DFT results

carbon at an interstitial site near the interface of nitrided SiO2 with the polar basal faces of 4H-SiC, 5.5 Å into the amorphous SiO2 from interface 1, the Si face, (0001), of 4H-SiC against nitrided SiO2, bonded to 1 O + 1 Si at charge +2, bonded to 1 O + 2 Si at charge -1, Fermi level at the VBM of 4H-SiC, against graphite / DFT-HSE06 (remark: one site in one model; includes a wider rearrangement of the stack; not checked against measurements) / formation energy for a defect charge of +2 2.94 eV / formation energy for a defect charge of 0 3.94 eV